DFT results

crystal; case; theory; remark; solution energy (taking up bixbyite Dy2O3 and giving off monoclinic HfO2) [eV per Dy]; change in E_vac(dopant side) − E_vac(far side) due to doping [eV]
freestanding (-111)-oriented monoclinic HfO2 (P21/c) thin film with a thickness of 6 cation layers; 2 substitutional Dy (surface-layer Hf site) and 1 V_O per 44 Å² supercell, clean slab; r2SCAN+rVV10; not checked against measurements; -0.407; -1.09